Calculations on Mg zeolitic imidazolate framework (position 2: Br, positions 4 and 5: N) with PBE-D4 yield a static dielectric constant of 2.43, a calculated density of 1.16 g/cm³ and a diameter of the largest included sphere (Di) of 10.7 Å.